Formula & Symmetry & System & Theory & Remark & Result \\
\hline
Na substituting for Zr in amorphous Cu50Zr50 & - & arithmetic mean over sites & r2SCAN meta-GGA & a learned potential made the glass & Bader charge of Na 0.73 e; Bader volume of Na 7.9 Å³; magnetic moment of Na 0 μB; distance from Na to its nearest atom 2.72 Å \\
Na_i in amorphous Ta39Al14N47 & - & optimized from starting points in the largest free-volume pockets, avg. over sites & r2SCAN meta-GGA & a learned potential made the glass & Bader charge of Na (at the easiest hop's saddle) 0.82 e; Bader volume of Na (at the easiest hop's saddle) 6.7 Å³; magnetic moment of Na (at the easiest hop's saddle) 0 μB; distance from Na to its nearest atom (at the easiest hop's saddle) 2.23 Å \\
Na on Ru's site in amorphous Ru72B28 & - & mean over sites & r2SCAN meta-GGA & a learned potential made the glass & Bader charge of Na 0.74 e; Bader volume of Na 6.2 Å³; magnetic moment of Na 0 μB; distance from Na to its nearest atom 2.40 Å \\
Na_i in amorphous Ru70Ta30 & - & optimized from starting points in the largest free-volume pockets, avg. over sites & r2SCAN meta-GGA & a learned potential made the glass & Bader charge of Na (at the easiest hop's saddle) 0.72 e; Bader volume of Na (at the easiest hop's saddle) 6.8 Å³; magnetic moment of Na (at the easiest hop's saddle) 0 μB; distance from Na to its nearest atom (at the easiest hop's saddle) 2.52 Å \\
silver & Fm-3m, no. 225 & vacancy-mediated sodium diffusion, substitutional on the Ag site, paired with V_Ag & r2SCAN meta-GGA & - & Bader charge of Na (at the transition state) 0.78 e; magnetic moment of Na (at the transition state) 0 μB; relaxation volume (at the transition state) 1.9 Å³; shortest Na-Ag distance (at the transition state) 2.86 Å \\
tungsten & Pm-3n, no. 223 & vacancy-mediated sodium diffusion, substitutional on the W site, paired with V_W & r2SCAN meta-GGA & - & Bader charge of Na (at the transition state) 0.72 e; magnetic moment of Na (at the transition state) 0 μB; relaxation volume (at the transition state) -3.5 Å³; shortest Na-W distance (at the transition state) 2.53 Å \\
Mo3Al & Pm-3n, no. 223 & Na_Mo & r2SCAN meta-GGA & - & Bader charge of Na 0.72 e; magnetic moment of Na 0 μB; relaxation volume 4.3 Å³; shortest Na-Mo distance 2.55 Å; shortest Na-Al distance 2.76 Å \\
cuprous oxide & Pn-3m, no. 224 & Cl_O–Na_Cu pair, charge +1, atom: Na with 3 O at 2.14 to 2.32 Å, 1 Cl at 2.51 Å and 2 Cu at 2.61 to 2.67 Å, part of the defect & r2SCAN meta-GGA & - & Bader charge of Na (ground state) 0.84 e \\